Computed values

compound & space group & system & method & volume [Å³ per atom] \\
\hline
tetragonal RuCoNiAl$_{3}$ intermetallic & P4mm & (110)-plane biaxial strain: -1% & MACE-MPA-0 (machine-learned potential) & 12.3 \\